Calculated properties

ThMn12-type titanium beryllide; r2SCAN; formation energy per atom -0.2 eV/atom
LaAg2Zn10 [Fmmm]; r2SCAN; formation energy per atom -0.2 eV/atom
SrCa2PuTe4 [P2/m]; r2SCAN+rVV10; formation energy per atom -1.8 eV/atom
orthorhombic Rb$_2$CuPS$_4$ [Fddd, no. 70]; r2SCAN+rVV10; formation energy per atom -0.9 eV/atom
C10H10Cl10Cu3N2 [P-1]; r2SCAN+rVV10; formation energy per atom -0.4 eV/atom
rhombohedral Zn$_3$Al$_2$SeS$_5$ [R3, no. 146]; r2SCAN; formation energy per atom -1.1 eV/atom
monoclinic ordered SrPt$_3$Ge$_{0.5}$Si$_{0.5}$ [C2/m, no. 12]; r2SCAN; formation energy per atom -0.8 eV/atom
LiSbP2O7 [P21, no. 4]; r2SCAN; formation energy per atom -2.2 eV/atom